Simulation summary

Crystal & Space group & Method & Remark & Formation energy [eV/atom] & expt. \\
\hline
ordered Ti$_{0.5}$Hf$_{0.5}$N & R-3m & PET-OMat-S (machine-learned potential) & - & -1.78 & - \\
Hf4S5Te3 & P3m1 & rev-vdW-DF2 & - & -1.36 & - \\
In3AlP4 & R-3m & LDA & doubtful: it includes the strain energy of another functional's geometry & -0.11 & - \\
Mo2TaSe2Te4 & P3m1 & r2SCAN+rVV10 & - & -0.50 & - \\
Ag$_2$InBi$_2$ & P2$_1$/m & rMS-RPBEl & doubtful: it includes the strain energy of another functional's geometry & 0.06 & - \\
Fr$_3$HI$_2$ & P-3m1 & r²SCAN & - & -1.25 & - \\
ZrRuSi & Pnma & PBEsol & - & -0.96 & - \\
Rb$_2$LiAuH$_6$ & I4/mmm & MACE-MPA-0 (machine-learned potential) & - & -0.21 & - \\
CrCo$_2$Ni$_9$ & P4/mmm & MACE-MPA-0 (machine-learned potential) & - & 0.01 & - \\
BeAu$_2$GeSe$_4$ & Ama2 & PBEsol & - & -0.14 & - \\
Ba$_3$In$_4$O$_9$ & R32 & SevenNet-l3i5 (machine-learned potential) & - & -1.96 & - \\
MgZnSSe & R3m & PBEsol & - & -0.99 & - \\
CaMnRhP$_2$ & I-4m2 & MACE-MPA-0 (machine-learned potential) & - & -0.92 & - \\
AlBNP & P3m1 & r²SCAN & - & -0.62 & - \\
ScTa$_6$Nb$_2$ & P-3m1 & HSE06 & doubtful: it includes the strain energy of another functional's geometry & 0.07 & - \\
RuPd$_3$ & Pm-3m & PET-OMat-S (machine-learned potential) & - & 0.20 & - \\
Nb2Br7Cl & Cm & r²SCAN & doubtful: it includes the strain energy of another functional's geometry & -1.25 & - \\
BaCa$_2$Cu$_2$Ga$_2$ & R-3m & PET-OMat-S (machine-learned potential) & - & -0.25 & - \\
Ca$_3$SeO$_6$ & R-3 & r2SCAN+rVV10 & - & -2.46 & - \\
Sn$_2$HgZnS$_4$ & Cm & r²SCAN & - & -0.45 & - \\
FePtAgCu & I-4m2 & MACE-MPA-0 (machine-learned potential) & - & 0.04 & - \\
Ca3N2 & C2/m & MACE-MPA-0 (machine-learned potential) & - & -0.78 & Ca3N2 (Ia-3): formation enthalpy = -431 kJ/mol (single crystal, 298 K) \\
MnCo4Al2Cd & Pmmm & mBEEF & doubtful: it includes the strain energy of another functional's geometry & -0.23 & - \\
Ba$_2$OPo & P4/nmm & PBEsol & - & -2.16 & - \\